Calculated properties

According to r²SCAN, Bi<sub>Ga</sub> in Ga<sub>7</sub>AlAs<sub>8</sub> (#216) (ordered-alloy cell, site 4a, As coordination number 4, mean interatomic distance to these As atoms 2.46 Å) has a shortest Bi–As bond length, q = 0 of 2.77 angstrom and an off-center displacement of Bi (charge state 0) of 0.28 angstrom.